DFT results

Calculations on an O atom (bonded to 2 Ga and 2 Zn at 1.94 to 2.09 Å) in amorphous indium gallium zinc oxide with an atomic ratio of In:Ga:Zn = 1:1:2 (pristine, quenched model 6) with HSE06 on r2SCAN geometries (remark: such values missed their lab check; a learned potential made the glass) yield an oxygen-17 quadrupolar coupling C_Q of -1.69 MHz.

Calculations on an O atom (bonded to 2 In and 1 Ga at 1.85 to 2.16 Å) in amorphous indium gallium zinc oxide with an atomic ratio of In:Ga:Zn = 2:2:1 (pristine, quenched model 2) with HSE06 on r2SCAN geometries (remark: such values missed their lab check; a learned potential made the glass) yield an oxygen-17 quadrupolar coupling C_Q of 4.78 MHz.

Calculations on an O atom (bonded to 2 Ga and 1 Zn; 2.98 Å from the defect) at interstitial H (charge -1; as a hydroxyl; nearest metals Ga at 2.4 Å, Zn at 2.4 Å, Ga at 2.7 Å, Ga at 2.8 Å and Ga at 2.8 Å) in amorphous Ga-Zn oxide (Ga:Zn = 1:1) with r²SCAN (remark: such values missed their lab check; a learned potential made the glass; metals trap two of the electrons, and in HSE06 such forms are almost never as stable as charge +1; includes a lasting rearrangement of the glass) yield an oxygen-17 quadrupolar coupling C_Q of 5.75 MHz and a ηQ of 0.23.

With r²SCAN, we obtain for an O atom (bonded to 3 In; 3.96 Å from the defect) at an O vacancy (charge +2; the missing O was bonded to 2 In and 1 Ga; nearest metals Ga at 1.9 Å, In at 2.2 Å, In at 2.2 Å, In at 3.4 Å and In at 3.8 Å) in amorphous In-Ga-Zn oxide (In:Ga:Zn = 3:1:1) (remark: such values missed their lab check; a learned potential made the glass; includes a lasting rearrangement of the glass) an oxygen-17 quadrupolar coupling C_Q of -2.96 MHz and a ηQ of 0.36.